Simulation summary

We ran r²SCAN+D3(BJ)-ATM on Cd4S3Te [R-3m, rhombohedral] (remark: doubtful: it includes the strain energy of another functional's geometry) and found that its formation enthalpy is -0.66 eV/atom. When a neutral tellurium antisite on the selenium site (site 1 of 2) in In3GaTe2Se2 [P3m1, trigonal] (32 atoms per supercell) is calculated with PBE+D3(BJ), the mean outward NN displacement Δr around the defect is 0.071 angstrom and the largest displacement of a host atom is 0.074 angstrom.